Compound, Symmetry, Functional, Remark, Highest phonon wavenumber at q = 0 (without LO–TO splitting) [cm-1]
RuCoCu2Al6, P3m1, PBEsol, without LO-TO splitting, 392
trigonal Ni2CuAl2, No. 156, SevenNet-l3i5 (machine-learned potential), without LO-TO splitting, 384
tetragonal MgZrSb, No. 129, SevenNet-0 (machine-learned potential), without LO-TO splitting, 229
rhombohedral CoCu, No. 166, EAM (force field), without LO-TO splitting, 301
VPd, P4/mmm, MEAM (force field), without LO-TO splitting, 268
InAlBP3, P3m1, PET-OMAD-S (machine-learned potential), without LO-TO splitting, 698
hexagonal Co4PtNi, No. 191, PBEsol, without LO-TO splitting, 295
tetragonal Zr3Mn2Au, No. 123, r2SCAN, without LO-TO splitting, 253
tetragonal Sc5CuZn4, No. 123, PBEsol, without LO-TO splitting, 231
tetragonal Ti3Mo2Co, No. 123, PBEsol, without LO-TO splitting, 296
orthorhombic Ga2AlPAs2, No. 44, PBEsol, without LO-TO splitting, 417
cubic TiTaW2, No. 216, PBEsol, without LO-TO splitting, 266